crystal  symmetry  method  result
KBa2PaSe5  Immm, no. 71  r2SCAN + spin-orbit coupling  spin-orbit-induced spin splitting in the valence band 0.00 meV; spin-splitting parameter α of the valence band 0.00 eV Å; magnitude of the conduction-band spin splitting 0.00 meV; conduction band spin splitting parameter α_c 0.00 eV Å
C8H10BaN2O7  C2/c, no. 15  r2SCAN + spin-orbit coupling  spin-orbit-induced spin splitting in the valence band 0.00 meV; spin-splitting parameter α of the valence band 0.00 eV Å; magnitude of the conduction-band spin splitting 0.00 meV; conduction band spin splitting parameter α_c 0.00 eV Å
TlGeIO6  P312  r2SCAN + spin-orbit coupling  spin-orbit-induced spin splitting in the valence band 1 meV; magnitude of the conduction-band spin splitting 0.00 meV
K4TlF5  Immm, no. 71  r2SCAN + spin-orbit coupling  spin-orbit-induced spin splitting in the valence band 0.00 meV; spin-splitting parameter α of the valence band 0.00 eV Å; magnitude of the conduction-band spin splitting 0.00 meV; conduction band spin splitting parameter α_c 0.00 eV Å
Cs4BeSb2  R-3m, no. 166  r2SCAN + spin-orbit coupling  spin-orbit-induced spin splitting in the valence band 0.00 meV; spin-splitting parameter α of the valence band 0.00 eV Å; magnitude of the conduction-band spin splitting 0.00 meV; conduction band spin splitting parameter α_c 0.00 eV Å
CaZn3O4  Amm2, no. 38  r2SCAN + spin-orbit coupling  spin-orbit-induced spin splitting in the valence band 0.00 meV; magnitude of the conduction-band spin splitting 0.00 meV
Li3CuO3  P42/mnm, no. 136  r2SCAN + spin-orbit coupling  spin-orbit-induced spin splitting in the valence band 0.00 meV; spin-splitting parameter α of the valence band 0.00 eV Å; magnitude of the conduction-band spin splitting 0.00 meV; conduction band spin splitting parameter α_c 0.00 eV Å
Sr2ZnSbP  Cmc21, no. 36  r2SCAN + spin-orbit coupling  spin-orbit-induced spin splitting in the valence band 13 meV; spin-splitting parameter α of the valence band 0.64 eV Å; magnitude of the conduction-band spin splitting 6 meV
Sr8ON4  F-43m, no. 216  r2SCAN + spin-orbit coupling  spin-orbit-induced spin splitting in the valence band 0.00 meV; magnitude of the conduction-band spin splitting 0.00 meV
Ca3SbP  C2/m, no. 12  r2SCAN + spin-orbit coupling  spin-orbit-induced spin splitting in the valence band 0.00 meV; spin-splitting parameter α of the valence band 0.00 eV Å; magnitude of the conduction-band spin splitting 0.00 meV; conduction band spin splitting parameter α_c 0.00 eV Å
CaP4  P21/c, no. 14  r2SCAN + spin-orbit coupling  spin-orbit-induced spin splitting in the valence band 0.00 meV; spin-splitting parameter α of the valence band 0.00 eV Å; magnitude of the conduction-band spin splitting 0.00 meV; conduction band spin splitting parameter α_c 0.00 eV Å
Cs2KAsCl6  Fm-3m  r2SCAN + spin-orbit coupling  spin-orbit-induced spin splitting in the valence band 0.00 meV; spin-splitting parameter α of the valence band 0.00 eV Å; magnitude of the conduction-band spin splitting 0.00 meV; conduction band spin splitting parameter α_c 0.00 eV Å
AgBiP2S6  P-1, no. 2  r2SCAN + spin-orbit coupling  spin-orbit-induced spin splitting in the valence band 0.00 meV; spin-splitting parameter α of the valence band 0.00 eV Å; magnitude of the conduction-band spin splitting 0.00 meV; conduction band spin splitting parameter α_c 0.00 eV Å
Rb2CuSbCl6  Fm-3m, no. 225  r2SCAN + spin-orbit coupling  spin-orbit-induced spin splitting in the valence band 0.00 meV; spin-splitting parameter α of the valence band 0.00 eV Å; magnitude of the conduction-band spin splitting 0.00 meV; conduction band spin splitting parameter α_c 0.00 eV Å
K2CdP2O7  C2/c, no. 15  r2SCAN + spin-orbit coupling  spin-orbit-induced spin splitting in the valence band 0.00 meV; spin-splitting parameter α of the valence band 0.00 eV Å; magnitude of the conduction-band spin splitting 0.00 meV; conduction band spin splitting parameter α_c 0.00 eV Å
PtSi64  P-43m, no. 215  r2SCAN + spin-orbit coupling  spin-orbit-induced spin splitting in the valence band 0.00 meV; spin-splitting parameter α of the valence band 0.07 eV Å; magnitude of the conduction-band spin splitting 0.00 meV